First-principles data

formula; case; method; remark; result
Mo(C6H6)(CO)3* → Mo(CO)3* + C6H6* on Mo(110) precovered with 11.4 H atoms/nm²; slab area 1.75 × 10⁻¹⁴ cm² per cell; harmonic transition-state theory on RPBE//rev-vdW-DF2; "the surface itself rearranges; only an estimate, as no saddle converged; may be too fast, as any rise to the separated fragments isn't counted"; "log10 of the forward rate constant in s⁻¹ at 200 °C -30.5; log10 of the forward rate constant in s⁻¹ at 300 °C -22.7; log10 of the forward rate constant in s⁻¹ at 400 °C -17.3; log10 γ (reaction probability per gas-phase collision with the surface, no blocking by the layer, 300 °C) -28.0"
the reaction Ru(acac)2(CO)2* → Ru(acac)2(CO)* + CO* on Ru(10-15) precovered with 5.9 Si per nm²; 1.69 nm² cell, acac: acetylacetonate; harmonic transition-state theory on RPBE//rev-vdW-DF2; "may be too fast, as any rise to the separated fragments isn't counted; the reactant is unbound in this method, so this means little"; "log10 of the forward rate constant in s⁻¹ at 200 °C 12.5; log10 of the forward rate constant in s⁻¹ at 300 °C 12.5; log10 of the forward rate constant in s⁻¹ at 400 °C 12.5"
the reaction Rh(acac)(cod)* → Rh(cyclo[CH2CH2CHCHCH2CHCHCH])(acac)* + H* on Rh(111) precovered with 23.5 B per nm²; 1.57 nm² cell, acac: acetylacetonate, cod: 1,5-cyclooctadiene; harmonic transition-state theory on RPBE//rev-vdW-DF2; "the surface itself rearranges; an adsorbed state may be short-lived; the layer has a lower arrangement that the search missed; the search may have missed a lower arrangement of the layer; may be too fast, as any rise to the separated fragments isn't counted"; "log10 of the forward rate constant in s⁻¹ at 200 °C -6.8; log10 of the forward rate constant in s⁻¹ at 300 °C -3.3; log10 of the forward rate constant in s⁻¹ at 400 °C -0.9"
reaction Ir(cod)(Cp)* → Ir(Cp)* + cod* on Ir(211); cod: 1,5-cyclooctadiene; harmonic transition-state theory on optB88-vdW//rev-vdW-DF2; "the same calculation in rev-vdW-DF2 missed its lab check on barriers; an adsorbate's ring lies on the surface, and has nearly left its metal; the barrier may be far too high, as the path may not begin at the reactant's lowest pose; only an estimate, as no saddle converged"; "log10 of the forward rate constant in s⁻¹ at 200 °C -32.6; log10 of the forward rate constant in s⁻¹ at 300 °C -24.2; log10 of the forward rate constant in s⁻¹ at 400 °C -18.3"